DFT results

compound & space group & case & method & result \\
\hline
U2Ni2In & P4/mbm & - & HSE06 & net spin moment 0.87 μB/atom \\
rhombohedral Cl$_{2}$F$_{2}$La$_{2}$Se & R$\bar{3}$m, #166 & isolated sheet, 1 ML & HISS & electron affinity χ 3.55 eV \\